First-principles data

α-cristobalite SiO2(101) with 4.9 Q³ silanols/nm², C atom (in C8H17N2Ni; bonded to 3 H and C; 3.1 Å above the adsorbate-free surface's top heavy atom; one of 4 alike) of the adsorbed product of the step O-H* + Ni(iPr-amd)2 → O-Ni(iPr-amd)* + HiPr-amd (iPr-amd = N,N'-diisopropylacetamidinato), coverage 0.61 per nm²
functional: PBEsol ΔSCF on r²SCAN+rVV10 geometries
remark: its lab check passed, but had no case like this; the product may have lower forms
core-level C 1s binding energy (from the vacuum level of the adsorbate-free surface, calibrated to one measured line): 290.71 eV

amorphous HfO2 with 6.7 F per nm², C atom (bonded to 3 H and Ga, and to Hf of the surface) of intact adsorbed GaMe3, coverage 0.84 per nm²
functional: PBEsol ΔSCF on r²SCAN+rVV10 geometries
remark: its lab check passed, but had no case like this; one small patch, and a learned potential made the glass; the surface is metastable, as it has a lower form
core-level C 1s binding energy (from the vacuum level of the adsorbate-free surface, calibrated to one measured line): 289.40 eV

amorphous Al2O3 with 7.2 OH per nm², C atom (in a molecule with no bond to the surface; bonded to O and Ru; one of 3 alike) of intact adsorbed tricarbonyl(2,3-dimethylbutadiene)ruthenium, coverage 0.90 per nm²
functional: r²SCAN ΔSCF on r²SCAN+rVV10 geometries
remark: its lab check passed, but had no case like this; one small patch, and a learned potential made the glass; the surface is metastable, as it has a lower form
core-level C 1s binding energy (from the vacuum level of the adsorbate-free surface, calibrated to one measured line): 292.84 eV